First-principles data

We ran HSE06 on Cs4In4As3P [P1, triclinic] and found that its conduction-band effective mass is 0.28 mₑ.
We ran HSE06+D3(BJ) on Ca2CrO3Br [P4/nmm] (remark: not the ground state) and found that its conduction-band effective mass is 1.90 mₑ.
When chalcopyrite silver thiogallate [I-42d, tetragonal] is calculated with HSE06, the conduction-band effective mass is 0.19 mₑ.
We ran r2SCAN+D3(BJ) on C4H6N4O3Se2 [P-1] and found that its conduction-band effective mass is 2.72 mₑ.
We ran SCAN+rVV10 on YAgSe2 [C2/m, monoclinic] (-3% equibiaxial strain in (100)) and found that its conduction-band effective mass is 0.66 mₑ.
We ran HSE06 on Cs3Tl2GaO6 [C2/m] (+0.75% biaxial strain in the (010) plane) and found that its conduction-band effective mass is 0.30 mₑ.
We ran mTASK on Pb3CdSSe3 [Imm2] (+1% uniaxial strain along [100]) and found that its conduction-band effective mass is 0.36 mₑ.
We ran HSE06 on CsNa2NbO4 [I-42m, tetragonal] and found that its conduction-band effective mass is 0.61 mₑ.
When PbCl2-type cadmium fluoride (+2% equibiaxial strain in (010)) is calculated with BEEF-vdW, the conduction-band effective mass is 0.36 mₑ. Experimentally, unstrained CdF2 (Fm-3m) has an electron mass of 0.4 m_e.
We ran PBEsol on GeAt2 [P6_3mc, hexagonal] and found that its conduction-band effective mass is 0.16 mₑ.
When Mg2SnSi2O8 [C2/m, monoclinic] (using the Mg2SnGe2O8 cell parameters) is calculated with HSE06, the conduction-band effective mass is 0.37 mₑ.
We ran vdW-DF2 on Sr2LaNbO6 [C2/m, monoclinic] (remark: doubtful) and found that its conduction-band effective mass is 1.09 mₑ.
When ordered In0.6Sc0.4N [C2/m, monoclinic] is calculated with LDA, the conduction-band effective mass is 0.18 mₑ.
When thortveitite-type indium disilicate (-0.8% strain applied along the [001] axis) is calculated with r2SCAN, the conduction-band effective mass is 0.38 mₑ.
We ran r2SCAN on Pb3CdS2Se2 [R3m] (-2.25% biaxial strain in the (11-20) plane) (remark: doubtful) and found that its conduction-band effective mass is 0.24 mₑ.
We ran r2SCAN on Li2RaGeSe4 [I-42m] (-2.4% uniaxial strain along [100]) and found that its conduction-band effective mass is 0.42 mₑ.